Cs3LaN18 (P-1, #2)
functional: r²SCAN shifted to the HSE06 gap
RI at 589 nm (48° from the c axis): 1.66
n (λ = 589 nm, E at 30° to a): 1.87
RI at 589 nm (42° from the c axis): 2.06

Gd5Mo2O12 (P1)
functional: r²SCAN+U shifted to the HSE06 gap
RI at 589 nm (4° from the c axis): 2.20
n (λ = 589 nm, E ⊥ ac): 2.39
n (λ = 589 nm, E at 4° to a): 2.52

barium zinc platinum oxide Ba3ZnPtO6 (R-3c, #167)
functional: r²SCAN shifted to the HSE06 gap
ordinary refractive index at 589 nm: 2.13
n (E ∥ c, λ = 589 nm): 2.23

As4Fe3O16Zn3 (P21/c, #14)
functional: r²SCAN+U shifted to the HSE06 gap
index of refraction at 589 nm approximately perpendicular to the bc-plane: 1.86
refractive index n_b at 589 nm: 1.88
RI at 589 nm (4° from the c axis): 1.90

rubidium potassium bismuth chloride Rb2KBi2Cl9 (P321, #150)
functional: r²SCAN shifted to the HSE06 gap + spin-orbit coupling
ordinary refractive index at 589 nm: 1.99
n (E ∥ c, λ = 589 nm): 2.00

cesium holmium protactinium sulfide Cs2Ho2PaS6 (C2/m, #12)
functional: r²SCAN+rVV10 shifted to the HSE06 gap
RI (λ = 589 nm, ⊥ ab plane): 2.08
refractive index for 589 nm light polarised parallel to the a-axis: 2.45
refractive index n_b at 589 nm: 2.47

K2Au2SnS4 (P-1)
functional: r²SCAN+rVV10 shifted to the HSE06 gap
n (λ = 589 nm, E at 28° to a): 2.29
RI at 589 nm (34° from the c axis): 2.41
n(589 nm) at 52° from the b axis: 2.44

gallium titanium oxide Ga2Ti2O7 (P21/c, #14)
functional: r²SCAN shifted to the HSE06 gap
RI at 589 nm (36° from the c axis): 1.91
n (λ = 589 nm, E at 27° to a): 2.00
refractive index n_b at 589 nm: 2.02

cesium lithium oxide CsLiO (Cmce, #64)
functional: r²SCAN+rVV10 shifted to the HSE06 gap
refractive index for 589 nm light polarised parallel to the a-axis: 1.98
refractive index n_b at 589 nm: 1.86
n (E ∥ c, λ = 589 nm): 1.85

C8H5NOS2 (Pna21, #33)
functional: r²SCAN+rVV10 shifted to the HSE06 gap
refractive index for 589 nm light polarised parallel to the a-axis: 2.14
refractive index n_b at 589 nm: 2.07
n (E ∥ c, λ = 589 nm): 2.00

lithium barium beryllium oxide Li2BaBe4O6 (P4/ncc, #130)
functional: r²SCAN shifted to the HSE06 gap
ordinary refractive index at 589 nm: 1.76
n (E ∥ c, λ = 589 nm): 1.75

BaCu4O17P4V (P4212, #90)
functional: r²SCAN+U shifted to the HSE06 gap
ordinary refractive index at 589 nm: 1.86
n (E ∥ c, λ = 589 nm): 1.85

C16H14Cl2Mo2N6O5 (P-1, #2)
functional: r²SCAN+rVV10 shifted to the HSE06 gap
RI at 589 nm (24° from the c axis): 1.77
n(589 nm) at 7° from the b axis: 1.97
n (λ = 589 nm, E at 27° to a): 2.18

Ce2S2Se (Immm, #71)
functional: r²SCAN+rVV10 shifted to the HSE06 gap
refractive index for 589 nm light polarised parallel to the a-axis: 2.26
refractive index n_b at 589 nm: 2.18
n (E ∥ c, λ = 589 nm): 2.19

O7Se2Th (P21/c, #14)
functional: r²SCAN shifted to the HSE06 gap
RI at 589 nm (25° from the c axis): 1.85
refractive index n_b at 589 nm: 1.87
n (λ = 589 nm, E at 12° to a): 1.89

I2Se2TiV (Imm2, #44)
functional: r²SCAN+rVV10 shifted to the HSE06 gap
refractive index for 589 nm light polarised parallel to the a-axis: 3.58
refractive index n_b at 589 nm: 3.17
n (E ∥ c, λ = 589 nm): 3.05

BrCl2Cu2Fr (P21/m, #11)
functional: r²SCAN+rVV10 shifted to the HSE06 gap
refractive index n for 589 nm light polarised almost normal to the a–b plane: 1.88
n (λ = 589 nm, E at 4° to a): 1.93
refractive index n_b at 589 nm: 1.94

Cs3CePu2Te6 (C2/m)
functional: r²SCAN+rVV10 shifted to the HSE06 gap
refractive index n for 589 nm light polarised almost normal to the a–b plane: 2.32
n (λ = 589 nm, E at 3° to a): 2.58
refractive index n_b at 589 nm: 2.59

thallium vanadium bromide Tl2VBr5 (Cmcm, #63)
functional: r²SCAN+U+rVV10 shifted to the HSE06 gap
refractive index for 589 nm light polarised parallel to the a-axis: 2.33
refractive index n_b at 589 nm: 2.31
n (E ∥ c, λ = 589 nm): 2.25

sodium tin phosphide NaSnP (P63mc, #186)
functional: r²SCAN+rVV10 shifted to the HSE06 gap
ordinary refractive index at 589 nm: 3.88
n (E ∥ c, λ = 589 nm): 3.49

barium gallium niobium oxide Ba2GaNbO6 (R-3m, #166)
functional: r²SCAN shifted to the HSE06 gap
ordinary refractive index at 589 nm: 2.11
n (E ∥ c, λ = 589 nm): 2.14

Ba6F3NP2 (C2/m, #12)
functional: r²SCAN+rVV10 shifted to the HSE06 gap
n (λ = 589 nm, E at 36° to a): 2.73
refractive index n_b at 589 nm: 2.77
RI at 589 nm (54° from the c axis): 2.88

EuGeSe4Sr (Ama2, #40)
functional: r²SCAN+rVV10 shifted to the HSE06 gap
refractive index for 589 nm light polarised parallel to the a-axis: 2.52
refractive index n_b at 589 nm: 2.57
n (E ∥ c, λ = 589 nm): 2.65

K2CeAlSi4O12 (C2/c)
functional: r²SCAN+U shifted to the HSE06 gap
n (λ = 589 nm, E at 10° to a): 1.55
RI at 589 nm (44° from the c axis): 1.55
refractive index n_b at 589 nm: 1.56

sodium praseodymium iron hydride NaPrFeH6 (P3m1, #156)
functional: r²SCAN shifted to the HSE06 gap
ordinary refractive index at 589 nm: 2.38
n (E ∥ c, λ = 589 nm): 2.23

gallium oxybromide (GaOBr) (Pca21, #29)
functional: r²SCAN+rVV10 shifted to the HSE06 gap
refractive index for 589 nm light polarised parallel to the a-axis: 1.77
refractive index n_b at 589 nm: 1.97
n (E ∥ c, λ = 589 nm): 1.79

C3H6AgClN4 (Pnma)
functional: r²SCAN+rVV10 shifted to the HSE06 gap
refractive index for 589 nm light polarised parallel to the a-axis: 1.88
refractive index n_b at 589 nm: 1.67
n (E ∥ c, λ = 589 nm): 1.88

Br9Ge2HgRb3 (P-3m1, #164)
functional: r²SCAN+rVV10 shifted to the HSE06 gap
ordinary refractive index at 589 nm: 1.66
n (E ∥ c, λ = 589 nm): 1.48

C12H16O2 (P21/c)
functional: r²SCAN+rVV10 shifted to the HSE06 gap
refractive index n_b at 589 nm: 1.62
n (λ = 589 nm, E at 53° to a): 1.66
RI at 589 nm (27° from the c axis): 1.72

C9H8CuN4O3 (P-1, #2)
functional: r²SCAN+rVV10 shifted to the HSE06 gap
n(589 nm) at 32° from the b axis: 1.54
n (λ = 589 nm, E at 17° to a): 1.73
RI at 589 nm (46° from the c axis): 2.05

vanadium(III) bromide (VBr3) (P-1, #2)
functional: r²SCAN+U+rVV10 shifted to the HSE06 gap
n (λ = 589 nm, E at 69° to a): 2.06
n(589 nm) at 26° from the b axis: 2.36
RI at 589 nm (20° from the c axis): 2.37

calcium magnesium iron oxide CaMg14FeO16 (P4/mmm, #123)
functional: r²SCAN+U shifted to the HSE06 gap
ordinary refractive index at 589 nm: 1.77
n (E ∥ c, λ = 589 nm): 1.79